Calculated properties

At the RPBE level, ruthenium at the coincidence-lattice interface of molybdenum (110) with the nitrogen-terminated (111) face of TiN (0.98 nm² of interface per solute atom, surface cell ratio 14:13, relative rotation 0.8°, residual TiN strain 0.2% / -2.7%) (remark: not checked against measurements; an idealized interface, with no sites tried inside the TiN) shows a segregation energy from a substitutional site in bulk Mo (negative if bound) (most stable site) of -0.57 eV.
According to r2SCAN, Au at the Σ3 (111)[1-10] symmetric tilt grain boundary in bcc Mo (substituting on the most open Mo site, one solute atom per 0.69 nm²) (remark: this method missed its lab check) has a segregation energy from a substitutional site in bulk Mo (negative if bound) of -1.55 eV.